Within HSE06, a defect pair of a C interstitial and a Sn substitutional (C_i–Sn_C) in cubic diamond (C) (in its lowest form at each charge) (remark: depends on the cell's size; the spin is unsure) is found to have a transition level above the valence band top at a hydrostatic volume change of -1.5% (0/-1) of 3.108 eV, a transition level above the valence band top at a hydrostatic volume change of +1.5% (0/-1) of 3.081 eV, a transition level above the valence band top at -2% biaxial strain in the (001) plane in the most favourable orientation (0/-1) of 2.894 eV, a transition level above the valence band top at +2% biaxial strain in the (001) plane in the most favourable orientation (0/-1) of 2.793 eV, a transition level above the valence band top at -1% strain under uniaxial stress along [110] in the most favourable orientation (0/-1) of 3.008 eV and a transition level above the valence band top at +1% strain under uniaxial stress along [110] in the most favourable orientation (0/-1) of 3.014 eV. Within HSE06, an O vacancy with added H and OH near the interface of SiO2 on the polar faces of 4H-SiC (0.9 Å into the amorphous SiO2 from interface 1, the Si face, (0001), of 4H-SiC against SiO2) (remark: one site in one model) is found to have a net spin moment (charge state -1) of 1 μB and a largest Hirshfeld spin of one atom, on Si (charge state -1) of 0.22 μB. An O atom (bonded to 2 In, 1 Ga and 1 Zn; to 3 In and 1 Ga without the defect; 3.86 Å from the defect) at interstitial H (charge -1; as a hydroxyl; nearest metals Zn at 2.5 Å, In at 2.6 Å, In at 2.8 Å, In at 2.9 Å and In at 3.3 Å) in amorphous In-Ga-Zn oxide (In:Ga:Zn = 10:1:1) was studied in LAK on r2SCAN geometries (remark: such values missed their lab check; a learned potential made the glass; it may ionize in a larger cell; metals trap two of the electrons, and in HSE06 such forms are almost never as stable as charge +1), where its quadrupole coupling C_Q of ¹⁷O equals 3.45 MHz. An O atom (neighbours Ga at 1.80 Å (which has 4 O), In at 2.09 Å (5 O), In at 2.15 Å (5 O); 3.24 Å from the defect) at an O vacancy (charge +2; the missing O was bonded to 2 Ga and 1 Zn; nearest metals Ga at 1.7 Å, Ga at 2.3 Å, Zn at 2.5 Å, Ga at 3.4 Å and Zn at 3.7 Å) in a-In–Ga–Zn–O with cation ratio In:Ga:Zn = 2:3:1 (1 eV broadening, energy scale calibrated to ZnO's measured peak) was studied in LAK with a full core hole on r2SCAN geometries (remark: such values missed their lab check; a learned potential made the glass; includes a lasting rearrangement of the glass), where its onset of the O K-edge absorption (where the cross-section reaches 0.25 Mb) equals 531.64 eV, its centroid of the O K-edge absorption (over 528 to 548 eV) equals 538.43 eV, its peak energy of the O K-edge absorption (1st of 4 peaks) equals 533.2 eV, its peak energy of the O K-edge absorption (2nd of 4 peaks) equals 536.0 eV, its peak energy of the O K-edge absorption (3rd of 4 peaks) equals 540.0 eV and its peak energy of the O K-edge absorption (4th of 4 peaks) equals 542.8 eV. The band of the O-H stretch of weakly hydrogen-bonded OH bonded to two Zn (the lower in wavenumber of 2 such; one mode per cell) at the reacting site before the step O-MoO2Cl* + H2O → O-MoO2(OH)* + HCl (earlier: MoO2Cl2 binds at O-H and loses Cl as HCl) on amorphous InGaZnO4 with 6.9 OH per nm² (1.2 nm² cell) was studied in r2SCAN+rVV10 (remark: such values missed their lab check in r2SCAN+rVV10; one small patch, and a learned potential made the glass), where its harmonic wavenumber equals 3688 cm-1 and its harmonic wavenumber with D in place of H equals 2684 cm-1. Within r²SCAN, Co occupying a Si site at the coincidence-site-lattice Σ5 (210)[001] symmetric tilt boundary in fluorite NiSi2 (one solute atom per 1.30 nm²) (remark: not checked against measurements; the fracture surfaces are metastable; the cut leaves faces that lie above the crystal's plain ones) is found to have a Rice-Wang change in the work of separation per solute atom (negative if embrittling) (solute left where the cleavage finds it) of 1.03 eV, a change in the work of separation per area (solute left where the cleavage finds it) of 0.13 J/m² and a free-surface segregation energy from a substitutional site in bulk NiSi2 (negative if bound) (solute left where the cleavage finds it) of 0.58 eV. Within transition-state theory on ωB97M-V//r2SCAN+rVV10, the ligand transfer F* + AlH(CH3)2 → H* + AlF(CH3)2, which hands H to a top Zr atom (originally bonded to 5 F and 3 O) on fluorinated m-ZrO2(-111) with 18.0 F/nm² (1.33 nm² cell) (remark: r2SCAN+rVV10 missed its lab check on barriers; a higher saddle may lie on the way; a lower path may exist; the products lie above the transition state; the saddle may be that of another motion; the starting site has a lower form; the surface is metastable, as it has a lower form) is found to have a log10 of the rate constant of crossing the barrier in s⁻¹ (from the adsorbed state, 150 °C) of 2.8, a log10 of the rate constant of crossing the barrier in s⁻¹ (from the adsorbed state, 250 °C) of 4.6 and a log10 of the rate constant of crossing the barrier in s⁻¹ (from the adsorbed state, 350 °C) of 5.9. Within HISS, a defect pair of a Sn substitutional and a Se substitutional (Sn_Si–Se_Si) in Si (net spin 0 μB at charge +2 and 1 μB at charge +1) is found to have a mass-weighted displacement ΔQ between the charge states (+2/+1) of 0.71 amu^½ Å and a largest displacement of an atom between the charge states (+2/+1) of 0.04 Å. Hf on Si's site next to interstitial Cu in alpha-quartz SiO2 (space group P3221) (charge +2, spin 1/2, about C1 symmetry, nucleus: O with 1 Si at 1.67 Å, 1 Cu at 1.89 Å and 1 Hf at 2.02 Å, 1.89 Å from the atom with the most spin) was studied in HSE06, where its isotropic ¹⁷O hyperfine coupling a equals -29.7 MHz, its axial ¹⁷O hyperfine coupling b (A∥ = a + 2b) equals -12.3 MHz, its quadrupole coupling eQVzz/h of ¹⁷O equals 4.40 MHz, its field-gradient asymmetry η equals 0.38, its net spin on the atom (in its Voronoi cell) equals 0.065 electrons and its net s spin on the atom (in its PAW sphere) equals 0.004 electrons. Within r²SCAN, a regular Si–Si bond carrying 2 additional H atoms, near the SiO2/Si-strained Si0.75Ge0.25(001) interface (1.5 Å into the Si0.75Ge0.25 from interface 1) (remark: one site in one model; includes a wider rearrangement of the stack; its depth differs with its charge; not checked against measurements) is found to have a passivation reaction energy (negative if exothermic) exchanging atoms with H2 molecules (Fermi level at mid-gap of Si0.75Ge0.25) of 0.60 eV. Within r²SCAN, Ti at the coincidence interface of Cu(111) with Ta-terminated rock-salt TaN(111) (substituting for Cu 3.1 Å from the interface plane, one solute atom per 0.72 nm², matched at 13:9 surface cells, rotated by 13.9°, TaN strained by -2.3% and -2.3%) (remark: not checked against measurements; an idealized interface, with no sites tried inside the TaN; the partner has distorted) is found to have a segregation energy from a substitutional site in bulk Cu (negative if bound) of -0.24 eV. the gas-phase reaction Sc(NH2)2Cl + NH3 → Sc(NH2)3 + HCl was studied in collision-limit rate theory on PBE0-D3(BJ)//ωB97X-D3(BJ) (remark: the same calculation in ωB97M-V missed its lab check on rates; no saddle was found, and the real rate may be far lower; the pair may be trapped as a complex), where its log10 of an upper bound on the rate constant in cm³ molecule⁻¹ s⁻¹ (100 °C, high-pressure limit) equals -27.2, its log10 of an upper bound on the rate constant in cm³ molecule⁻¹ s⁻¹ (200 °C, high-pressure limit) equals -23.4, its log10 of an upper bound on the rate constant in cm³ molecule⁻¹ s⁻¹ (300 °C, high-pressure limit) equals -20.9 and its log10 of an upper bound on the rate constant in cm³ molecule⁻¹ s⁻¹ (400 °C, high-pressure limit) equals -19.1. Within HSE06 on r2SCAN geometries, an O atom (bonded to 1 In and 2 Zn; 3.92 Å from the defect) at interstitial H (charge +1; as a hydroxyl; nearest metals Zn at 2.5 Å, In at 2.5 Å, In at 2.8 Å, In at 2.9 Å and Ga at 2.9 Å) in a-In–Ga–Zn–O with cation ratio In:Ga:Zn = 3:1:2 (remark: such values missed their lab check; a learned potential made the glass) is found to have a quadrupole coupling C_Q of ¹⁷O of 4.94 MHz. The band of the symmetric Ga-C stretch of CH2 bonded to C and Ga (2 modes per cell) at the reacting site after the step O-H* + GaEt3 → O-GaEt2* + C2H6 on hydroxylated monoclinic HfO2(-111) slab carrying 2.3 bridging and 2.3 terminal OH groups per square nanometer (1.3 nm² cell) was studied in PBEsol (remark: such values missed their lab check in r2SCAN+rVV10; the product may have lower forms; less sure, as it couples to atoms that were held), where its harmonic wavenumber (intensity-weighted mean) equals 493 cm-1. Within HSE06-D3(BJ)//r2SCAN+rVV10, the reaction SiH2Cl2(g) → SiHCl2* + H* (dissociative adsorption; SiHCl2 goes to the Sn atom and H to the Ge atom) at the two atoms of one dimer (bare Ge and bare Sn) on H/Ge(001)-(2×1), H-covered everywhere but the reaction site (2.56 nm² cell) (remark: r2SCAN+rVV10 missed its lab check on barriers; one fragment hasn't reached its own site; the product isn't quite the equation's; the saddle may be that of another motion) is found to have a reverse barrier (from an intermediate) of 0.88 eV. Within r2SCAN on r2SCAN+rVV10 geometries, the adsorbed product of the step O-H* + ZrCl4 → O-ZrCl3* + HCl on hydroxyl-covered β-Ga2O3(010) slab with 5.8 terminal and 5.8 bridging OH per nm² of surface (coverage 0.73 per nm²) (remark: the product may have lower forms) is found to have a shift of the vacuum level by the adsorbate (relative to the adsorbate-free surface) of 0.84 eV.